Relaxed structures from a DFT study of interstitial H near the interface of HfSiO4 on Si(001)

They can include metastable forms and reference structures, such as a clean host or a free molecule. Learned potentials proposed many of the starting structures, and made any amorphous part.

A periodic cell (H9Hf38O176Si246, net moment 1 μB), relaxed in HSE06:
469
Lattice="10.8885 10.8885 0 -10.8885 10.8885 0 -1.2979 0.0441 32.6726" pbc="T T T"
O 1.19 3.935 0.1
O 3.598 6.819 0.097
O 1.191 14.825 0.099
O 3.597 17.707 0.099
O -1.639 12.315 0.163
O 9.25 12.316 0.164
Si 4.825 5.772 0.447
Si 4.825 16.66 0.448
Si 0.244 5.226 0.477
Si -5.262 10.247 0.463
Si 5.627 10.247 0.462
Si 0.244 16.115 0.476
Si -3.463 8.658 0.648
Si 7.426 8.658 0.647
Si -2.779 13.389 0.637
Si 8.109 13.39 0.637
Si 2.551 7.926 0.734
Si -0.537 11.234 0.71
Si 10.351 11.234 0.711
Si 2.551 18.815 0.735
Si 2.272 2.886 0.767
Si 2.272 13.775 0.766
Si -1.566 4.183 1.743
Si -1.565 15.071 1.741
Si -4.441 6.875 1.806
Si 6.447 6.875 1.804
Si -4.401 12.131 1.77
Si 6.487 12.13 1.771
Si 3.844 4.151 1.911
Si -7.044 9.525 1.867
Si 3.845 9.526 1.865
Si -1.704 9.576 1.899
Si 9.184 9.575 1.9
Si 3.843 15.04 1.911
Si 1.039 1.414 2.064
Si 1.105 6.729 2.07
Si 1.039 12.302 2.063
Si 1.104 17.617 2.07
Si -3.003 5.491 3.102
Si -3.003 16.38 3.099
Si -0.331 8.177 3.231
Si -8.419 10.883 3.243
Si 2.469 10.883 3.241
Si -5.695 13.574 3.157
Si 5.193 13.572 3.157
Si -0.333 19.065 3.233
Si -0.313 2.85 3.301
Si -5.764 8.15 3.294
Si 5.124 8.15 3.292
Si -3.034 10.921 3.291
Si 7.853 10.92 3.291
Si -0.313 13.739 3.3
Si 2.508 5.43 3.392
Si 2.506 16.318 3.393
Si -4.326 14.974 4.501
Si 6.561 14.973 4.502
Si -1.696 6.821 4.57
Si -4.388 9.536 4.625
Si 1.081 9.525 4.576
Si 6.5 9.534 4.626
Si -7.079 12.275 4.58
Si -1.667 12.318 4.61
Si 3.809 12.274 4.581
Si 9.221 12.317 4.611
Si -1.698 17.708 4.571
Si 1.079 20.413 4.577
Si 1.082 4.105 4.689
Si 3.822 6.828 4.705
Si 1.081 14.993 4.69
Si 3.82 17.714 4.706
Si -0.276 10.921 5.92
Si 10.612 10.92 5.922
Si -5.67 16.315 5.946
Si 5.214 16.311 5.948
Si 2.447 2.712 5.984
Si -0.311 5.494 5.964
Si -3.021 8.173 5.968
Si 2.422 8.199 5.993
Si 7.864 8.17 5.969
Si -5.742 10.916 5.964
Si 5.145 10.914 5.965
Si 2.445 13.598 5.984
Si -3.013 13.662 5.962
Si 7.874 13.66 5.962
Si -0.313 16.381 5.965
Si 2.42 19.086 5.993
Si -1.649 4.119 7.33
Si -4.356 6.799 7.336
Si 1.053 6.839 7.324
Si -7.1 9.563 7.339
Si -1.635 9.556 7.284
Si 3.788 9.562 7.343
Si 9.251 9.552 7.283
Si -9.813 12.245 7.331
Si 1.075 12.244 7.333
Si -4.372 12.284 7.304
Si 6.515 12.281 7.303
Si -7.064 14.983 7.301
Si -1.65 15.007 7.335
Si 3.819 14.977 7.306
Si -4.357 17.688 7.345
Si 1.051 17.726 7.324
Si 2.445 5.468 8.64
Si -3.004 10.909 8.642
Si 7.882 10.904 8.641
Si 2.436 16.352 8.643
Si -0.284 2.741 8.676
Si -2.999 5.461 8.712
Si -5.732 8.176 8.676
Si -0.291 8.206 8.671
Si 5.153 8.178 8.687
Si -8.456 10.908 8.712
Si 2.429 10.906 8.715
Si -5.716 13.639 8.673
Si -0.285 13.627 8.679
Si 5.169 13.63 8.675
Si -2.997 16.349 8.721
Si -0.293 19.092 8.671
Si -1.67 1.374 10.014
Si 1.105 4.11 10.01
Si -7.11 6.816 10.025
Si 3.775 6.818 10.039
Si -1.639 6.851 10.036
Si -4.347 9.543 10.017
Si 6.54 9.546 10.028
Si -7.067 12.288 10.026
Si -1.672 12.267 10.024
Si 3.82 12.278 10.036
Si 1.095 14.996 10.02
Si -1.636 17.739 10.045
Si -4.378 4.096 10.054
Si -9.821 9.53 10.05
Si 1.067 9.529 10.057
Si -4.376 14.985 10.066
Si -3.037 2.706 11.401
Si -5.747 5.472 11.396
Si -0.259 5.484 11.351
Si -8.455 8.167 11.41
Si -3.004 8.19 11.412
Si 2.427 8.169 11.428
Si -11.202 10.901 11.365
Si -5.706 10.915 11.364
Si -0.319 10.896 11.37
Si 5.176 10.906 11.387
Si -3.035 13.598 11.422
Si -8.396 13.67 11.378
Si 2.491 13.668 11.379
Si -5.745 16.364 11.407
Si -0.267 16.367 11.372
Si -3.001 19.08 11.418
Si -1.641 4.116 12.647
Si -9.785 12.271 12.622
Si 1.1 12.268 12.62
Si 3.84 9.533 12.742
Si -7.056 9.557 12.705
Si -1.665 15.022 12.692
Si -4.395 6.832 12.75
Si 1.06 6.803 12.794
Si -1.66 9.558 12.787
Si -4.4 12.23 12.816
Si 6.483 12.252 12.813
Si -7.058 15.01 12.816
Si 3.832 15.009 12.813
Si -4.392 17.727 12.763
Si 1.089 17.684 12.785
Si -1.651 20.451 12.782
Si -0.23 2.761 13.918
Si -0.235 13.645 13.917
Si -3.033 5.404 14.025
Si -8.441 10.935 13.993
Si 2.443 10.93 13.992
Si -5.72 8.245 14.127
Si -0.32 8.172 14.143
Si -3.063 16.325 14.088
Si -0.286 19.06 14.111
Si 2.461 5.489 14.173
Si 5.194 8.22 14.18
Si -3.046 10.859 14.195
Si 7.847 10.887 14.169
Si -5.724 13.618 14.207
Si 5.156 13.634 14.225
Si 2.474 16.363 14.187
Si -1.581 1.45 15.27
Si -1.581 12.332 15.271
Si 1.062 4.049 15.394
Si -1.8 6.827 15.412
Si -9.735 9.556 15.369
Si 1.151 9.559 15.375
Si 1.063 14.921 15.395
Si -1.741 17.739 15.409
Si -7.029 6.874 15.53
Si -7.212 12.28 15.487
Si 3.669 12.273 15.487
Si -4.277 4.074 15.552
Si 3.847 6.848 15.552
Si -4.304 14.939 15.572
Si -4.369 9.488 15.672
Si 6.542 9.541 15.662
Si -0.496 5.306 16.561
Si -11.02 11.076 16.561
Si -0.133 11.077 16.568
Si -0.481 16.187 16.565
Si -5.259 5.875 16.688
Si -2.525 2.969 16.781
Si -8.153 8.531 16.805
Si 2.736 8.529 16.808
Si -5.997 10.791 16.813
Si 4.894 10.8 16.816
Si -2.529 13.851 16.779
Si -5.777 16.242 16.845
Si -3.559 7.542 16.874
Si -8.881 13.335 16.86
Si 2.008 13.325 16.866
Si -2.865 19.102 16.971
O -1.518 4.201 17.218
O -1.532 15.097 17.198
O -9.981 12.153 17.288
O 0.899 12.15 17.317
H -6.764 15.308 17.444
O -7.052 9.649 17.509
O 3.848 9.643 17.501
H -0.9 10.335 17.598
H -0.882 21.242 17.614
O 0.308 6.187 17.661
O 0.328 17.042 17.678
H -5.078 16.962 17.93
O -2.684 2.065 18.097
H -5.643 5.509 18.073
O -5.541 11.698 18.106
O 5.343 11.708 18.108
O -2.671 12.947 18.097
O -8.816 8.207 18.265
O 2.072 8.22 18.271
O -8.562 13.847 18.36
O 2.351 13.852 18.354
O -3.232 18.469 18.435
O -3.251 7.537 18.486
Hf 0.584 7.169 19.296
Hf 0.586 18.057 19.295
O -7.739 11.54 19.623
O 3.147 11.538 19.621
Si -6.108 11.892 19.602
Si 4.776 11.896 19.604
O -0.973 8.564 19.767
O -11.214 11.345 19.829
O -0.321 11.341 19.829
O -0.978 19.451 19.763
Hf -7.698 9.424 19.883
Hf 3.192 9.422 19.882
Hf -2.06 1.733 19.953
O -1.076 5.891 20.009
Hf -2.056 12.615 19.954
Hf -9.371 13 19.998
Hf 1.517 12.997 19.986
O -1.09 16.777 19.995
O -6.744 7.741 20.073
O 4.15 7.741 20.073
O -0.122 14.152 20.144
O -0.122 3.264 20.159
O -5.805 13.344 20.216
O 5.079 13.345 20.223
O -6.545 15.947 20.248
O 1.953 6.257 20.3
O -9.624 9.226 20.318
O 1.269 9.219 20.329
O -3.389 11.286 20.304
O 7.5 11.286 20.3
O 4.331 15.947 20.253
O 1.944 17.153 20.318
Hf -2.658 18.179 20.343
Hf -2.648 7.297 20.356
O -2.566 14.53 20.448
O -2.564 3.647 20.451
Si -0.229 9.846 20.499
O -5.692 10.546 20.473
O 5.195 10.548 20.47
Si -0.234 20.736 20.494
Si -1.177 4.396 20.724
Si 3.517 6.381 20.722
Si -1.179 15.283 20.712
Si 3.512 17.272 20.728
Si -6.64 14.519 21.001
Si 4.241 14.519 21.005
O -8.179 14.076 21.09
O 2.702 14.072 21.087
O 7.581 8.987 21.249
O -3.3 8.992 21.265
Si -4.271 10.369 21.439
Si 6.616 10.368 21.434
O -3.842 17.122 21.642
O -3.836 6.236 21.659
O -9.507 11.844 21.889
O 1.382 11.844 21.885
O -7.726 9.769 22.049
O -1.564 1.658 22.106
O 3.166 9.769 22.051
O -0.621 9.909 22.058
O -1.56 12.548 22.106
O -0.623 20.796 22.054
O -0.933 4.741 22.296
O -7.27 6.599 22.304
O 3.615 6.597 22.299
O -1.6 7.367 22.343
O -0.927 15.632 22.282
O -1.605 18.254 22.317
O -5.98 14.77 22.494
O 4.902 14.773 22.497
O 5.736 9.25 22.602
O -5.153 9.252 22.607
Si -8.232 11.187 22.715
Si 2.658 11.189 22.712
O -3.973 11.459 22.654
O 6.915 11.454 22.651
O -7.072 12.248 22.932
O 3.817 12.25 22.93
Si -2.869 12.559 23.122
Si 8.015 12.556 23.121
Si -1.232 6.045 23.218
Hf -3.544 8.009 23.189
Si -1.23 16.937 23.199
Hf -3.545 18.896 23.178
Hf -4.332 5.043 23.325
Hf -6.758 8.203 23.331
Hf 4.128 8.201 23.327
Hf -11.081 11.281 23.309
Hf -0.189 11.283 23.31
Hf -4.332 15.929 23.322
O -3.554 3.108 23.365
O -3.546 14.001 23.366
O -5.152 6.969 23.889
O 5.737 6.966 23.881
O -8.802 7.994 24.033
O 2.085 7.992 24.032
O -2.638 16.801 24.034
O -2.64 5.906 24.051
O -9.052 10.897 24.095
O 1.838 10.899 24.093
O 0.04 6.195 24.175
Hf -6.327 13.58 24.199
Hf 4.562 13.581 24.2
O 0.038 17.094 24.159
O -1.984 11.885 24.349
O 8.901 11.882 24.349
O -3.037 9.132 24.662
O 7.857 9.127 24.652
Si 1.334 6.823 24.885
Si 1.332 17.712 24.88
O -0.242 10.032 24.953
O -5.223 12.21 25.021
O 5.665 12.208 25.02
O -0.244 20.919 24.952
O -5.266 4.387 25.163
O 2.424 5.667 25.225
O -6.927 9.216 25.178
O 3.963 9.212 25.175
O -5.264 15.276 25.16
O 2.417 16.553 25.221
O -7.882 14.015 25.331
O 3.005 14.015 25.332
Hf -9.157 9.437 25.724
Hf 1.733 9.438 25.723
Hf -2.034 10.32 25.799
Hf 8.852 10.317 25.797
Si 2.521 4.393 26.216
O 0.949 7.687 26.195
Si 2.519 15.281 26.215
O 0.945 18.574 26.192
Si -4.985 11.994 26.58
Si 5.903 11.992 26.579
Si -6.377 9.282 26.704
Si 4.512 9.28 26.702
O 1.07 4.269 26.946
O -3.453 11.564 26.919
O 7.434 11.561 26.917
O 1.069 15.157 26.947
O -1.071 1.172 26.965
O -1.069 12.063 26.966
O -5.257 8.177 27.079
O 5.633 8.176 27.077
O -5.841 10.745 27.081
O 5.046 10.744 27.079
Hf -5.181 4.429 27.212
O -9.7 10.641 27.207
O 1.191 10.643 27.207
Hf -5.18 15.318 27.211
O -5.257 13.392 27.303
O 5.631 13.39 27.303
O -1.915 9.181 27.416
O -7.3 15.502 27.447
O 3.587 15.504 27.446
O -1.917 20.066 27.414
O -7.744 9.119 27.534
O 3.145 9.118 27.532
O -3.267 4.721 27.741
O -3.265 15.61 27.74
Si -10.692 11.663 27.828
Si 0.198 11.664 27.829
O -9.772 12.9 28.41
O 1.118 12.9 28.412
O -5.711 6.147 28.649
Si -5.105 7.656 28.631
Si 5.784 7.655 28.63
O -5.711 17.035 28.647
Hf -2.489 11.983 28.681
Hf 8.398 11.983 28.679
Hf 0.59 4.092 28.787
Hf 0.59 14.981 28.789
O -1.329 3.207 28.884
Si -2.423 8.894 28.912
O -1.328 14.096 28.886
Si -2.424 19.782 28.911
Si -2.249 4.595 28.988
O -3.522 7.692 29.002
Si -2.249 15.484 28.989
O -3.521 18.579 29.001
O -0.929 5.602 29.072
O -7.366 11.731 29.082
O 3.524 11.732 29.082
O -0.929 16.491 29.072
O -11.487 11.187 29.192
O -0.596 11.187 29.192
O -3.049 10.269 29.477
O 7.838 10.268 29.474
O -6.001 8.562 29.599
O 4.888 8.562 29.597
Si -8.594 12.58 29.589
Si 2.296 12.581 29.59
O -5.638 14.704 29.556
O 5.25 14.703 29.556
Hf 3.674 5.04 29.711
O 1.608 5.71 29.653
Hf -7.551 9.781 29.691
Hf 3.339 9.781 29.689
Hf 3.674 15.929 29.712
O 1.608 16.599 29.654
O -1.098 8.503 29.832
O -3.718 12.967 29.784
O 7.169 12.966 29.784
O -1.098 19.391 29.831
O -9.287 8.783 29.938
O 1.603 8.784 29.937
O -8.491 14.193 29.893
O 2.398 14.194 29.895
O -3.168 4.548 30.331
O -3.168 15.438 30.331
Si -4.34 3.398 30.434
Hf 0.164 7.01 30.413
Si -4.34 14.287 30.434
Hf 0.164 17.899 30.412
O -9.325 11.556 30.618
O 1.565 11.556 30.619
Hf -10.709 10.098 30.753
Hf 0.181 10.098 30.753
O 3.964 5.383 31.6
O -7.046 10.26 31.588
O 3.844 10.26 31.586
O 3.964 16.273 31.602
O -0.947 6.093 31.743
O -0.948 16.982 31.743
H -4.335 8.301 31.953
H 6.555 8.302 31.952
O -4.765 14.075 31.968
O 6.124 14.074 31.969
O 0.407 8.418 32.066
O -11.928 10.783 32.075
O -1.039 10.783 32.075
O 0.407 19.307 32.067
H -9.223 13.119 32.339
H 1.666 13.119 32.338

A periodic cell (H9Hf38O176Si246, charge -1), relaxed in HSE06:
469
Lattice="10.8885 10.8885 0 -10.8885 10.8885 0 -1.2979 0.0441 32.6726" pbc="T T T"
O 1.205 3.948 0.101
O 3.61 6.832 0.101
O 1.204 14.828 0.105
O 3.609 17.717 0.097
O -1.626 12.325 0.172
O 9.261 12.327 0.164
Si 4.834 5.78 0.444
Si 4.835 16.666 0.434
Si 0.251 5.233 0.48
Si -5.256 10.253 0.453
Si 5.629 10.254 0.453
Si 0.254 16.117 0.474
Si -3.45 8.671 0.646
Si 7.434 8.67 0.643
Si -2.767 13.399 0.641
Si 8.116 13.396 0.638
Si 2.555 7.934 0.73
Si -0.528 11.241 0.718
Si 10.36 11.243 0.711
Si 2.557 18.82 0.729
Si 2.286 2.898 0.768
Si 2.289 13.781 0.768
Si -1.557 4.19 1.742
Si -1.553 15.08 1.746
Si -4.43 6.883 1.795
Si 6.459 6.885 1.8
Si -4.391 12.139 1.769
Si 6.496 12.136 1.768
Si 3.855 4.163 1.914
Si -7.036 9.534 1.859
Si 3.852 9.535 1.863
Si -1.696 9.586 1.909
Si 9.193 9.586 1.899
Si 3.858 15.051 1.909
Si 1.051 1.424 2.061
Si 1.114 6.738 2.072
Si 1.054 12.31 2.064
Si 1.114 17.625 2.067
Si -2.99 5.505 3.098
Si -2.988 16.394 3.1
Si -0.317 8.19 3.237
Si -8.404 10.895 3.239
Si 2.485 10.895 3.244
Si -5.68 13.586 3.158
Si 5.21 13.586 3.155
Si -0.318 19.078 3.229
Si -0.3 2.862 3.3
Si -5.752 8.161 3.285
Si 5.138 8.162 3.289
Si -3.025 10.935 3.296
Si 7.865 10.933 3.291
Si -0.296 13.75 3.302
Si 2.521 5.443 3.395
Si 2.522 16.332 3.389
Si -4.31 14.989 4.502
Si 6.578 14.987 4.501
Si -1.685 6.832 4.572
Si -4.378 9.546 4.625
Si 1.096 9.54 4.581
Si 6.514 9.547 4.624
Si -7.065 12.287 4.58
Si -1.651 12.332 4.614
Si 3.827 12.29 4.58
Si 9.235 12.33 4.61
Si -1.682 17.724 4.57
Si 1.095 20.427 4.574
Si 1.095 4.117 4.69
Si 3.837 6.842 4.707
Si 1.099 15.009 4.689
Si 3.836 17.73 4.703
Si -0.259 0.048 5.92
Si -5.654 5.442 5.945
Si -0.256 10.939 5.929
Si -5.652 16.333 5.949
Si 2.462 2.725 5.985
Si -2.996 2.788 5.962
Si -0.297 5.506 5.965
Si -3.01 8.185 5.969
Si 2.441 8.216 5.996
Si 7.884 8.188 5.968
Si -5.729 10.929 5.965
Si 5.165 10.932 5.965
Si 2.469 13.621 5.982
Si -2.995 13.68 5.965
Si -0.293 16.399 5.963
Si 2.438 19.103 5.991
Si -1.631 4.132 7.336
Si -4.342 6.814 7.345
Si 1.069 6.854 7.323
Si -7.086 9.579 7.344
Si -1.622 9.567 7.283
Si 3.81 9.582 7.343
Si 9.271 9.571 7.283
Si -9.796 12.26 7.335
Si -4.356 12.299 7.302
Si 1.102 12.271 7.333
Si 6.537 12.299 7.305
Si -7.048 14.998 7.3
Si -1.628 15.028 7.334
Si 3.844 15.001 7.305
Si -4.335 17.708 7.345
Si 1.07 17.745 7.325
Si 2.463 5.485 8.638
Si -2.989 10.923 8.64
Si 7.907 10.926 8.644
Si 2.464 16.377 8.642
Si -0.265 2.756 8.684
Si -2.98 5.475 8.72
Si -5.72 8.194 8.686
Si -0.275 8.22 8.671
Si 5.18 8.202 8.687
Si -8.441 10.925 8.72
Si 2.462 10.937 8.714
Si -5.699 13.654 8.671
Si -0.257 13.656 8.679
Si 5.197 13.656 8.675
Si -2.972 16.374 8.721
Si -0.272 19.115 8.674
Si -1.648 1.39 10.028
Si 1.127 4.128 10.014
Si -7.099 6.839 10.043
Si 3.797 6.84 10.027
Si -1.619 6.862 10.044
Si -4.335 9.565 10.025
Si 1.086 9.562 10.037
Si 6.569 9.57 10.033
Si -7.05 12.307 10.031
Si -1.643 12.282 10.005
Si 3.858 12.308 10.041
Si 1.128 15.028 10.022
Si -4.351 4.108 10.071
Si -9.805 9.549 10.063
Si -4.354 15.005 10.054
Si -1.613 17.767 10.052
Si -3.004 2.723 11.428
Si -5.729 5.488 11.401
Si -0.233 5.497 11.363
Si -8.443 8.194 11.437
Si -2.986 8.207 11.411
Si 2.452 8.215 11.396
Si -11.182 10.918 11.385
Si -5.693 10.939 11.378
Si -0.297 10.918 11.364
Si 5.232 10.954 11.396
Si -3.001 13.614 11.391
Si -8.375 13.691 11.385
Si 2.515 13.689 11.381
Si -5.722 16.385 11.393
Si -0.223 16.411 11.374
Si -2.973 19.111 11.431
Si -9.762 12.29 12.636
Si 1.123 12.286 12.62
Si -1.616 15.03 12.643
Si -1.598 4.119 12.68
Si -7.05 9.591 12.733
Si 3.862 9.585 12.703
Si -4.376 6.85 12.751
Si 1.093 6.859 12.761
Si -1.641 9.58 12.78
Si -4.361 12.265 12.797
Si -7.03 15.038 12.809
Si 3.853 15.024 12.82
Si -4.372 17.746 12.752
Si 1.093 17.734 12.836
Si -1.628 20.478 12.817
Si 6.547 12.262 12.871
Si -0.216 13.663 13.91
Si -0.195 2.754 13.967
Si -3.012 5.421 14.021
Si 2.467 10.95 13.991
Si -8.44 10.965 14.033
Si -3.003 16.32 14.023
Si 2.483 5.551 14.129
Si -0.301 8.193 14.13
Si -5.707 8.257 14.129
Si 5.2 8.282 14.129
Si -3.032 10.878 14.184
Si -5.683 13.64 14.19
Si 5.179 13.651 14.236
Si 2.491 16.379 14.193
Si -0.278 19.122 14.194
Si 7.931 10.91 14.267
Si 1.104 4.116 15.345
Si -1.567 12.348 15.26
Si -1.453 1.442 15.411
Si -1.778 6.845 15.402
Si 1.171 9.571 15.368
Si 1.072 14.941 15.396
Si -1.773 17.746 15.411
Si -7.016 6.885 15.534
Si 3.878 6.903 15.508
Si -9.737 9.651 15.466
Si -7.167 12.313 15.469
Si 3.69 12.287 15.497
Si -4.255 14.981 15.533
Si -4.249 4.091 15.55
Si -4.357 9.507 15.664
Si 6.558 9.518 15.676
Si -0.469 5.325 16.548
Si -0.121 11.088 16.555
H -7.075 15.035 16.612
Si -0.49 16.203 16.556
Si -5.239 5.889 16.68
Si -5.242 16.784 16.661
Si -2.503 2.994 16.798
Si -8.147 8.541 16.805
Si 2.749 8.533 16.807
Si -5.987 10.802 16.811
Si 4.907 10.79 16.818
Si -2.518 13.866 16.769
Si -8.185 14.039 16.753
Si -3.543 7.559 16.86
Si -10.961 11.092 16.871
Si 2.014 13.338 16.866
Si -3.547 18.445 16.861
O -1.494 4.231 17.215
O -1.51 15.094 17.207
O 0.904 12.161 17.316
O -7.031 9.644 17.492
O 3.855 9.642 17.5
H -1.029 21.048 17.547
O 0.329 6.209 17.643
H -0.891 10.337 17.576
O 0.312 17.072 17.661
O -10.053 11.958 17.881
O -2.748 2.127 18.124
H -5.611 5.529 18.07
O -5.517 11.689 18.107
O 5.345 11.69 18.12
O -2.676 12.952 18.079
H -5.606 16.444 18.059
O -8.811 8.203 18.265
O 2.085 8.209 18.266
O -8.499 13.961 18.329
O 2.347 13.862 18.356
O -3.246 7.539 18.473
O -3.266 18.415 18.477
Hf 0.573 7.172 19.293
Hf 0.562 18.061 19.296
O -7.726 11.499 19.586
O 3.126 11.525 19.609
Si -6.108 11.869 19.599
Si 4.764 11.869 19.611
Hf -9.466 12.885 19.692
O -0.993 8.556 19.765
O -0.334 11.331 19.822
O -1.024 19.377 19.815
O -0.582 0.365 19.918
Hf -7.749 9.417 19.865
Hf 3.186 9.4 19.897
Hf -2.071 12.61 19.939
Hf -2.159 1.737 19.985
O -1.083 5.874 19.985
Hf 1.504 12.975 19.971
O -1.101 16.751 19.997
O -0.193 3.196 20.087
O -6.763 7.74 20.064
O 4.121 7.707 20.1
O -0.141 14.126 20.14
O -5.807 13.317 20.214
O 5.047 13.324 20.229
O 4.295 15.935 20.228
O 1.91 6.255 20.322
Hf -2.655 7.274 20.343
O -9.694 9.236 20.285
O 1.249 9.21 20.314
O -3.389 11.268 20.294
O 7.349 11.325 20.322
O -6.614 15.903 20.253
O 1.92 17.161 20.322
Hf -2.69 18.143 20.349
O -2.581 14.517 20.445
O -2.603 3.675 20.506
Si -0.246 9.837 20.494
O -5.695 10.523 20.469
O 5.123 10.493 20.475
Si -0.327 20.682 20.547
Si -1.171 4.367 20.696
Si 3.478 6.343 20.736
Si -1.189 15.262 20.714
Si 3.494 17.271 20.712
O -8.252 13.94 20.965
Si -6.749 14.446 20.964
Si 4.205 14.511 20.991
O 2.669 14.06 21.081
O 7.548 8.97 21.25
O -3.315 8.971 21.255
Si 6.554 10.327 21.444
Si -4.282 10.351 21.422
O -3.872 6.241 21.648
O -3.898 17.095 21.651
O -9.601 11.772 21.826
O 1.368 11.834 21.887
O -7.768 9.739 22.023
O -1.66 1.639 22.136
O 3.127 9.746 22.066
O -0.634 9.897 22.054
O -1.577 12.532 22.098
O -0.665 20.706 22.124
O -0.88 4.725 22.263
O -7.275 6.584 22.291
O 3.573 6.557 22.317
O -1.621 7.335 22.333
O -0.943 15.599 22.288
O -1.658 18.206 22.342
O -6.074 14.724 22.474
O 4.864 14.78 22.477
O -5.174 9.23 22.602
O 5.686 9.194 22.594
O -3.987 11.429 22.646
Si -8.316 11.166 22.653
Si 2.642 11.177 22.718
O 6.859 11.368 22.697
O -7.146 12.208 22.916
O 3.815 12.227 22.925
Si -2.894 12.541 23.105
Si -1.239 6.005 23.193
Hf -3.571 7.991 23.167
Si 7.927 12.502 23.156
Si -1.277 16.889 23.218
Hf -3.586 18.857 23.186
Hf -4.378 5.046 23.3
Hf -6.793 8.197 23.311
Hf 4.089 8.161 23.336
Hf -11.133 11.269 23.284
Hf -0.207 11.279 23.299
O -3.58 13.98 23.33
Hf -4.397 15.888 23.288
O -3.717 3.022 23.4
O -5.172 6.95 23.883
O 5.696 6.934 23.895
O -2.651 5.823 24.01
O -8.846 7.971 24.007
O 2.045 7.98 24.04
O -2.693 16.735 24.035
O -9.107 10.872 24.055
O 1.82 10.9 24.101
O 0.004 6.18 24.189
Hf -6.412 13.547 24.164
Hf 4.622 13.544 24.174
O -0.009 17.062 24.183
O -2.01 11.872 24.34
O 8.839 11.855 24.375
O -3.045 9.093 24.654
O 7.823 9.078 24.67
Si 1.296 6.811 24.896
O -0.261 10.025 24.945
Si 1.301 17.691 24.869
O 5.643 12.137 25.046
O -5.26 12.218 24.998
O -0.279 20.913 24.963
O -5.316 15.242 25.144
O -5.27 4.391 25.167
O 2.395 5.663 25.238
O -6.974 9.187 25.175
O 3.933 9.195 25.186
O 2.399 16.54 25.203
O -7.942 13.999 25.329
O 3.053 14.009 25.299
Hf -9.208 9.432 25.686
Hf 1.704 9.43 25.719
Hf -2.058 10.301 25.78
Hf 8.815 10.288 25.796
Si 2.491 4.381 26.218
O 0.915 7.681 26.204
Si 2.532 15.26 26.183
O 0.927 18.561 26.181
Si -5.011 11.985 26.551
Si 5.88 11.96 26.606
Si -6.412 9.272 26.696
Si 4.485 9.258 26.71
O -3.484 11.535 26.895
O 7.411 11.531 26.947
O 1.08 15.118 26.916
O -1.092 1.163 26.971
O 1.046 4.266 26.961
O -5.885 10.746 27.047
O -1.095 12.05 26.957
O -5.273 8.183 27.073
O 5.607 8.151 27.081
O 5.026 10.712 27.119
Hf -5.187 4.413 27.196
O -9.699 10.646 27.183
O 1.166 10.629 27.212
Hf -5.201 15.3 27.176
O -5.252 13.376 27.304
O 5.618 13.373 27.304
O -1.923 9.175 27.409
O -7.317 15.479 27.443
O 3.582 15.493 27.432
O -1.936 20.051 27.426
O 3.12 9.097 27.544
O -7.756 9.101 27.556
O -3.271 4.705 27.737
O -3.286 15.611 27.715
Si -10.701 11.652 27.816
Si 0.17 11.653 27.824
O -9.784 12.887 28.413
O 1.091 12.888 28.407
O -5.718 6.136 28.632
Si -5.117 7.647 28.618
Si 5.765 7.636 28.632
O -5.725 17.014 28.646
Hf -2.52 11.968 28.657
Hf 8.393 11.967 28.687
Hf 0.578 4.079 28.801
O -1.343 14.098 28.85
Hf 0.579 14.975 28.754
O -1.338 3.197 28.898
Si -2.437 8.884 28.9
Si -2.44 19.77 28.922
Si -2.26 4.586 28.988
O -3.531 7.678 28.984
Si -2.263 15.484 28.958
O -0.94 16.49 29.048
O -3.542 18.57 29.011
O -0.94 5.594 29.077
O -7.379 11.716 29.081
O 3.497 11.722 29.081
O -11.486 11.163 29.183
O -0.627 11.184 29.189
O -3.075 10.256 29.462
O 7.835 10.257 29.498
O -6.004 8.544 29.605
O 4.867 8.54 29.602
Si -8.606 12.566 29.59
Si 2.27 12.575 29.585
O -5.653 14.679 29.568
O 5.235 14.691 29.562
O 1.598 16.592 29.629
Hf 3.671 5.022 29.709
O 1.598 5.701 29.662
Hf -7.556 9.761 29.678
Hf 3.325 9.769 29.68
Hf 3.665 15.92 29.692
O -1.115 8.498 29.828
O -3.717 12.956 29.791
O 7.162 12.958 29.787
O -1.111 19.377 29.837
O -9.297 8.771 29.936
O 1.586 8.781 29.934
O -8.502 14.179 29.897
O 2.379 14.189 29.878
O -3.182 4.545 30.329
O -3.176 15.437 30.305
Si -4.35 3.392 30.432
Hf 0.155 7.007 30.405
Si -4.34 14.282 30.429
Hf 0.159 17.889 30.398
O -9.337 11.549 30.626
O 1.537 11.559 30.622
Hf 0.161 10.095 30.746
Hf -10.715 10.088 30.75
O 3.962 5.383 31.598
O -7.042 10.257 31.58
O 3.838 10.262 31.58
O 3.955 16.275 31.584
O -0.953 6.098 31.746
O -0.946 16.972 31.735
H 6.568 8.314 31.949
H -4.311 8.32 31.953
O -4.748 14.086 31.972
O 6.122 14.075 31.972
O 0.405 8.418 32.064
O -11.926 10.784 32.077
O -1.044 10.776 32.082
O 0.403 19.299 32.064
H -9.208 13.131 32.34
H 1.685 13.127 32.341
